Task: estimate the r²SCAN result for Nd3W2N6 (I4/mmm).
Answer: mass per unit volume 9.52 g/cm3, decomposition energy ΔEd (compound minus competing phases) 43 meV per atom and density of states at the Fermi energy 0.24 per eV per atom

Q: What does r²SCAN give for C₂Sc₂Zr (R3̄m, #166)?
A: The mass per unit volume is 4.19 g/cm3, the decomposition energy ΔEd (compound minus competing phases) is 8 meV per atom, the cohesive energy per atom is 6.54 eV atom⁻¹ and the density of states at the Fermi energy is 0.41 per eV per atom.

Q: What does vdW-DF3-opt2 give for ordered Mg₀.₈Zn₀.₂O (C2/m, #12)?
A: The mass per unit volume is 4.24 g/cm3 and the decomposition energy ΔEd (compound minus competing phases) is 21 meV per atom.

Task: estimate the r²SCAN result for RbY(TeO3)2 (Pnma).
Answer: mass per unit volume 4.80 g/cm3, decomposition energy ΔEd (compound minus competing phases) -33 meV per atom and cohesive energy per atom 4.68 eV atom⁻¹

Task: estimate the r²SCAN result for As₂Ni₅Sn (Immm, #71).
Answer: mass per unit volume 8.70 g/cm3, decomposition energy ΔEd (compound minus competing phases) 34 meV per atom, cohesive energy per atom 4.23 eV atom⁻¹ and density of states at the Fermi energy 0.64 per eV per atom

Q: What does r²SCAN give for YTaRu2 (P4/mmm)?
A: The mass per unit volume is 11.15 g/cm3, the decomposition energy ΔEd (compound minus competing phases) is -22 meV per atom, the cohesive energy per atom is 6.61 eV atom⁻¹ and the density of states at the Fermi energy is 0.35 per eV per atom.

Task: estimate the r²SCAN result for Fe₂Mn₃Si₃ (P6₃/mcm, #193).
Answer: mass per unit volume 6.15 g/cm3, decomposition energy ΔEd (compound minus competing phases) -14 meV per atom, cohesive energy per atom 4.49 eV atom⁻¹ and density of states at the Fermi energy 0.39 per eV per atom

Task: estimate the r2SCAN+rVV10 result for Bi₁₀Te₃ (R3̄m, #166).
Answer: mass per unit volume 8.95 g/cm3, decomposition energy ΔEd (compound minus competing phases) 9 meV per atom, cohesive energy per atom 2.62 eV atom⁻¹ and density of states at the Fermi energy 0.05 per eV per atom

Q: What does r²SCAN give for P₃SbSi₂Zn₂ (C2, #5)?
A: The mass per unit volume is 4.01 g/cm3, the decomposition energy ΔEd (compound minus competing phases) is 60 meV per atom and the cohesive energy per atom is 3.38 eV atom⁻¹.

Task: estimate the vdW-DF-cx result for K2NiF4-type Ba₂O₄Ru.
Answer: mass per unit volume 7.02 g/cm3, decomposition energy ΔEd (compound minus competing phases) -23 meV per atom and density of states at the Fermi energy 0.50 per eV per atom

Q: What does PBEsol give for CoFe₄Ge (P4/mmm, #123)?
A: The mass per unit volume is 8.76 g/cm3, the decomposition energy ΔEd (compound minus competing phases) is 86 meV per atom and the density of states at the Fermi energy is 0.42 per eV per atom.

Task: estimate the r2SCAN+U result for Cu₄Mo₅O₁₇ (P1̄, #2).
Answer: mass per unit volume 5.26 g/cm3 and decomposition energy ΔEd (compound minus competing phases) 16 meV per atom

Task: estimate the r²SCAN result for Al₂BaO₄ (P6₃22, #182).
Answer: mass per unit volume 4.07 g/cm3, decomposition energy ΔEd (compound minus competing phases) -20 meV per atom and cohesive energy per atom 6.26 eV atom⁻¹
Experiment gives Al2BaO4 (P63) a density of 3.99 g/cm³.

Q: What does r2SCAN+rVV10 give for calcite-type AlBO3 (R-3c)?
A: The mass per unit volume is 3.63 g/cm3, the decomposition energy ΔEd (compound minus competing phases) is -21 meV per atom and the cohesive energy per atom is 6.71 eV atom⁻¹.

Task: estimate the r2SCAN+U result for Gd₂O₆TiZn (P2₁/c, #14).
Answer: mass per unit volume 7.46 g/cm3 and decomposition energy ΔEd (compound minus competing phases) 15 meV per atom

Task: estimate the r²SCAN result for InO₆Y₃ (Ia3̄, #206).
Answer: mass per unit volume 5.47 g/cm3, decomposition energy ΔEd (compound minus competing phases) 30 meV per atom and cohesive energy per atom 6.52 eV atom⁻¹

Q: What does r²SCAN give for Ti2Nb3 (I4/mmm)?
A: The mass per unit volume is 7.00 g/cm3, the decomposition energy ΔEd (compound minus competing phases) is 75 meV per atom, the cohesive energy per atom is 5.66 eV atom⁻¹ and the density of states at the Fermi energy is 1.47 per eV per atom.

Task: estimate the r²SCAN result for ordered Ga₀.₈₇₅Al₀.₁₂₅P (F4̄3m, #216).
Answer: mass per unit volume 3.90 g/cm3, decomposition energy ΔEd (compound minus competing phases) 2 meV per atom and cohesive energy per atom 3.71 eV atom⁻¹

Q: What does r²SCAN give for K2Cd3GeAs4 (Ibam)?
A: The mass per unit volume is 4.78 g/cm3, the decomposition energy ΔEd (compound minus competing phases) is 42 meV per atom and the cohesive energy per atom is 2.39 eV atom⁻¹.

Task: estimate the PBEsol result for D019 Ni₃Sn.
Answer: mass per unit volume 9.86 g/cm3, decomposition energy ΔEd (compound minus competing phases) -26 meV per atom and density of states at the Fermi energy 0.52 per eV per atom

Task: estimate the r²SCAN result for Co₂Ga₃Sr (P6/mmm, #191).
Answer: mass per unit volume 6.77 g/cm3, decomposition energy ΔEd (compound minus competing phases) 170 meV per atom, cohesive energy per atom 3.49 eV atom⁻¹ and density of states at the Fermi energy 0.92 per eV per atom

Task: estimate the HSE06 result for AlHf₂N MAX phase.
Answer: mass per unit volume 10.55 g/cm3 and decomposition energy ΔEd (compound minus competing phases) 15 meV per atom

Q: What does r2SCAN+U give for Gd₂O₁₂W₃ (Pbcn, #60)?
A: The mass per unit volume is 4.73 g/cm3 and the decomposition energy ΔEd (compound minus competing phases) is 34 meV per atom.
Experimentally, Gd2O12W3 (C2/c) has a density of 7470 kg/m³.

Q: What does r²SCAN give for CPtTi₃ (R3̄c, #167)?
A: The mass per unit volume is 8.22 g/cm3, the decomposition energy ΔEd (compound minus competing phases) is -33 meV per atom, the cohesive energy per atom is 6.41 eV atom⁻¹ and the density of states at the Fermi energy is 0.30 per eV per atom.